First-principles data

crystal & symmetry & case & method & result \\
\hline
NaAs & P2$_{1}$/c & - & r2SCAN+rVV10 & ρ 3.54 g cm⁻³; ΔE vs. competing phases -31 meV atom⁻¹; cohesive energy (E$_{coh}$) 2.61 eV/atom \\
Y$_{3}$GaS$_{6}$ & Cmc2$_{1}$ & - & perturbation theory (r2SCAN) & electronic relative permittivity ε$_{el}$ provided to AMSET 5.9 \\
UTcC$_{2}$ & Pnma & - & r2SCAN meta-GGA & r²SCAN fraction of the positive part of CTE(300 K) compensated by modes with γ$_{i}$ < 0 0.00 %; direction-averaged CLTE at 300 K (full QHA with r2SCAN) 6.1 ×10⁻⁶ K⁻¹; tensile modulus × squared mean CLTE (300 K, r2SCAN) 12.2 J/(m³ K²) \\
ScTi$_{2}$N$_{2}$ & C2/m & spin-orbit: if heavy & phonons alone in r2SCAN, at 300 K & r2SCAN electron-phonon resistivity at 300 K, SOC-corrected where applicable 38.60 μΩ-cm; electron mean free path λ at 300 K (r2SCAN, with any SOC correction) 7.2 nm \\